Simulation summary

Pt5Pd4 (Immm), (001) surface, 17.5 Å film / r²SCAN / electron work function 5.48 eV
tetragonal Al5Mn2V (I4/mmm, #139), neutral vanadium-site vacancy, 32 atoms per supercell, pure elements as reference / MACE-MPA-0 (machine-learned potential) / ΔEf 0.93 eV